Computed values

Task: estimate the DD-r²SCANH result for RbLiMgCl4 (space group I4mm, #107).
Answer: calculated min. direct gap 8.204 eV

Task: estimate the r2SCAN result for TiSeTe (space group P63mc).
Answer: calculated bandgap 0.00 eV